Calculations on Sc3NiAl4 (Im-3m) with PBEsol (remark: doubtful: the cell and its end members may not have kept one structure) yield an E_mix (ref. ScAl and NiAl, both Pm-3m) of 180.0 meV per atom.